Simulation summary

rev-vdW-DF2 run on the reaction Mo(NH)F* → Mo(HF)N* on Mo/N-terminated β-Mo2N(001) (remark: this method missed its lab check; the barrier may be far too high, as the path may not begin at the reactant's lowest pose) finished: energy barrier for the surface reaction from the adsorbed initial state = 2.39 eV
r2SCAN+rVV10 on r2SCAN geometries run on tetragonal Al₃Ta (No. 139), (100) cleavage, D022 structure, cut between atomic planes 1.92 Å apart, with Ta and Al outermost on both sides (remark: not checked against measurements) finished: ideal work of separation to form two surfaces relaxed with (1×1) periodicity = 4.70 J/m^2, rigid decohesion energy (sum over both surfaces, no relaxation) = 4.81 J/m^2, rigid-block cohesive strength estimated at the separation of maximum traction in r2SCAN = 32.7 GPa
scalar-relativistic CCSD(T) run on an isolated pair of neutral Ta and Bi atoms, lowest electronic state found, relative to the separate atoms (remark: not checked against measurements) finished: interaction energy ΔE_int at 1 Å = 353.6 eV, interaction energy ΔE_int at 1.1 Å = 228.9 eV
RPBE//r2SCAN+rVV10 run on α-cristobalite SiO₂(101) terminated by 4.9 non-geminal single silanol groups per nm², reaction O-H* + SiMe3Cl + MeNH2 → O-SiMe3* + MeNH2·HCl (first ligand exchange), lateral cell area of 1.63 nm² (remark: r2SCAN+rVV10 missed its lab check on barriers) finished: Ea from the adsorbed state = 1.04 eV, relative energy of the transition state (zero = separated reactants) = 0.87 eV, barrier for the back reaction of the adsorbed products = 1.50 eV, effective energy barrier including the desorption step (largest climb from any state to any later state) = 1.04 eV
r2SCAN with semicore states run on In-Ga-Zn oxide (amorphous, 1:3:2 metal atomic ratio), O atom (bonded to 1 In, 1 Ga and 1 Zn at 1.86 to 2.14 Å), melt-quench model no. 5, without defects (remark: such values missed their lab check; a learned potential made the glass) finished: NQCC C_Q for ¹⁷O = 5.40 MHz
CCSD(T) with measured sublimation enthalpies run on reaction 1/2 [RuCl2(CO)3]2(g) + HCHO(g) → Ru(s) + 4 CO(g) + 2 HCl(g) finished: enthalpy of reaction at 298 K = 2.07 eV
r2SCAN run on bcc Mo(110) / 3 atomic planes of Ta-terminated rock-salt TaN(111) / bcc W(110) junction, bottom/middle/top, surface cell ratio 6:5:6, ε_max = 1.1%, in-plane rotation of close-packed rows between adjacent crystals 19° (lower interface), 19° (upper interface) (remark: this method missed its lab check; an idealized interface) finished: work of adhesion Wad between the bottom Mo layer and the TaN = 5.19 J/m^2, adhesion strength as work of adhesion, TaN to overlying W = 5.54 J/m^2
rev-vdW-DF2 run on HF on the (321) surface of molybdenum (remark: this method missed its lab check on binding energies) finished: harmonic free energy of adsorption at 10 Pa and 200 °C = 0.43 eV, harmonic free energy of adsorption at 10 Pa and 300 °C = 0.63 eV, harmonic free energy of adsorption at 10 Pa and 400 °C = 0.84 eV
rev-vdW-DF2 run on the reaction BBB* → B2* + B* on Al-terminated γ-TiAl(110) (remark: the saddle has no imaginary mode on a rigid slab; the surface itself rearranges) finished: r‡(B–B), breaking bond = 2.50 Å, ZPVE correction to the forward barrier height = -0.07 eV
r2SCAN-D4//ωB97X-D3(BJ) run on gas-phase protolysis Ru(CH3)Cp(CO)2 + HI → RuCpI(CO)2 + CH4 (remark: the same calculation in ωB97M-V missed its lab check on transition metals' reaction enthalpies) finished: ΔH of reaction at 298 K = -141.2 kJ/mol
ωB97M-V//r2SCAN+rVV10 run on a-Al₂O₃ slab with 7.2 surface OH per nm², reaction O-[C3H9Si]* + Mo(MeCp)(CO)2(NO) → O-Mo(CO)2(NO)* + [C3H9Si]MeCp (Mo(MeCp)(CO)2(NO) = dicarbonyl(methylcyclopentadienyl)(nitrosyl)molybdenum) at a full inhibitor layer of (dimethylamino)trimethylsilane (bound by SiMe3(NMe2) + H* → SiC3H9* + C2H7N; 2.7 per nm²), slab cell with a surface area of 1.11 nm² (remark: not checked against measurements; one patch of a glass that a learned potential made; the slab has a lower form) finished: ΔETS (vs. separated reactants) = 2.48 eV, activation barrier relative to the adsorbed state = 3.34 eV, reaction energy from the separated reactants to the adsorbed products = 1.44 eV, overall reaction energy, separated reactants to separated products = 2.56 eV
RPBE on r2SCAN geometries run on TaC (Fm-3m), Si migration by the vacancy mechanism, on C's site, paired with a vacancy of C (remark: not checked against measurements) finished: solute–vacancy binding enthalpy at 0 K (positive when the pair is bound) = 0.12 eV
rev-vdW-DF2//r2SCAN+rVV10 run on clean (110) surface of tungsten, reaction Hf(MeCp)2Me(OMe) → C14H19HfO* + H* (by C-H scission; Hf(MeCp)2Me(OMe) = methoxo(methyl)bis(methylcyclopentadienyl)hafnium) at a full inhibitor layer of butanal (bound by butanal → C4H7O* + ½ H2; 4.0 per nm²), less one molecule per cell,, slab cell with a surface area of 1.48 nm² (remark: not checked against measurements) finished: ΔETS (vs. separated reactants) = 0.34 eV, activation barrier relative to the adsorbed state = 1.28 eV, TS energy on the inhibited surface relative to that on the uninhibited surface, each at its best site = 2.73 eV, reaction energy from the separated reactants to the adsorbed products = -0.25 eV
transition-state theory on r2SCAN+rVV10 run on bare C54-TiSi2(001), reaction Hf(NMe2)4 → Hf(NMe2)3* + NMe2* (Hf(NMe2)4 = tetrakis(dimethylamido)hafnium) at a full inhibitor layer of 3-hexyne (bound by hexyne → C6H9* + H*; 2.6 per nm²), 1.57 nm² cell, gas at 10 Pa (remark: not checked against measurements; the slab has a lower form; with estimated vibrations) finished: log10 of the first-order pre-exponential factor for reaction of the adsorbed species in s⁻¹ at 250 °C = 8.1, log10 of the forward rate constant from the adsorbed state (s⁻¹) at 250 °C = -16.6
r2SCAN-D4//ωB97X-D3(BJ) run on gaseous Mo(CO)2, name: dicarbonylmolybdenum (remark: a ground state's spin is unsure) finished: vertical ionisation energy (VIE) = 7.58 eV, adiabatic ionization energy (AIE) = 7.32 eV
r2SCAN with HSE06 band edges run on 3C-SiC (No. 216), Au_{Si}, under the most favourable growth conditions for the dopant, Δμ_Au = 0 eV and Δμ_Si = -0.59 eV relative to the elemental phases (remark: not checked against measurements) finished: ΔEf(q = +1) with the Fermi energy at the VBM = 5.05 eV, ΔEf(q = 0) with the Fermi energy at the VBM = 5.87 eV, ΔEf(q = -1) with the Fermi energy at the VBM = 7.72 eV, ΔEf(q = -2) with the Fermi energy at the VBM = 10.08 eV, energy of defect formation with the Fermi level at the gap centre = 5.87 eV